At the DFT-r2SCAN level, LaMgZn2Al (I-4m2) shows a shortest Zn–Zn bond length of 2.48 angstrom, a first-neighbor distance r(Mg–Zn) of 2.67 angstrom, a first-neighbor distance r(Zn–Al) of 2.67 angstrom and a first-neighbor distance r(La–Zn) of 3.33 angstrom. According to DFT-r2SCAN, MgMo3S4 (P-1) has a hole mass 17° off the ab-plane normal of 1.3 m_0, an effective mass of holes at 15° to the a-axis of 2.1 m_0 and an effective hole mass along a direction 23 degrees from the crystallographic b axis of 2.9 m_0. At the r²SCAN+U level, Sr2FeSbO6 (P-1) shows an electron effective mass at 8° from the b axis of 1.8 m_0, an electron effective mass along a direction 8° from [001] of 1.9 m_0 and a conduction-band effective mass 3° off the bc-plane normal of 5.1 m_0. At the r²SCAN+U shifted to the HSE06 gap level, KCe(SO4)2·H2O (P21/c) shows a direct absorption onset at α = 1 μm⁻¹ of 7.12 eV, a theoretical onset–gap separation (E_onset − E_gap) of 2.33 eV, a direct absorption onset at α = 10 μm⁻¹ of 8.11 eV, a direct contribution to the absorption coefficient at 589 nm of 0.00 per μm and an ideal PCE at 0.5 μm absorber thickness (direct transitions only) of 0.0 %. At the DFT-r2SCAN level, BaZrIr (P4/nmm) shows a ρλ figure of merit along the worst transport axis of 24.3 ×10⁻¹⁶ Ω m². According to r²SCAN+U, MnP2O6 (C2/c) has a V/N of 12 Å³ per atom. According to DFT-r2SCAN, TiPdZnAl (F-43m) has a Ti 3d PDOS at E_F (states/eV/Ti atom) of 1.08, a Pd 4d PDOS at E_F (states/eV/Pd atom) of 0.23, a Zn 3d PDOS at E_F (states/eV/Zn atom) of 0.009 and an Al 3p PDOS at E_F (states/eV/Al atom) of 0.20. According to r²SCAN+rVV10, C3H10Mn2N2Se2 (Cmc21) has a B/G of 2.95, a longitudinal wave speed c_L of 3.80 km s⁻¹, a transverse elastic wave velocity v_t of 1.83 km s⁻¹, a mean sound velocity v_m of 2.06 km s⁻¹, a Debye temperature θ_D of 272 K and a κ_min of 0.82 W m-1 K-1. According to r²SCAN+rVV10, SrCd2As2 (P-3m1) has a mean Bader charge on strontium atoms of 1.44 e, a mean Bader charge on cadmium atoms of 0.49 e and a mean Bader charge on arsenic atoms of -1.21 e. According to r²SCAN+rVV10, C7H6CoN4 (C2/c) has a net spin moment of 0.0 Bohr magnetons per atom. At the r²SCAN+rVV10 level, Bi2OS2 (C2/m) shows a K_0 of 32 GPa. According to r²SCAN+rVV10 shifted to the HSE06 gap, K2Bi2US6 (C2/m) has a refractive index in the long-wavelength limit of 2.37, an electronic contribution to the dielectric constant of 5.60, a n(589 nm) of 2.48, a long-wavelength Δn of 0.263, a birefringence at 589 nm of 0.321 and a direct absorption onset at α = 1 μm⁻¹ of 3.15 eV.